{"formula": "orthorhombic Hf3N2O3", "sg": "Cmcm, orthorhombic", "case": "-1.5% uniaxial strain parallel to [100]", "xc": "DFT (r2SCAN)", "harmonic average of the effective mass of holes over crystal directions [m0]": 0.896, "strain energy [meV/atom]": 2.383, "uniaxial stress (tension positive) [GPa]": -3.633}
{"formula": "ferroelectric LiTaO3", "sg": "R3c", "case": "-1.5% uniaxial strain along [11-20]", "xc": "DFT (r2SCAN)", "electron effective mass [m0]": 0.99}
{"formula": "tetragonal Nb2IrCo", "sg": "P4/mmm, tetragonal", "xc": "DFT (PBE)", "enthalpy of formation [eV/atom]": -0.30}
{"formula": "orthorhombic In2GaAlP4", "sg": "Fmm2, orthorhombic", "xc": "LAK", "calculated band gap Eg [eV]": 2.13, "measured": "Al0.25Ga0.25In0.5P (alloy, F-43m): band gap = 2.25 eV (disordered alloy, at direct-indirect crossover composition)"}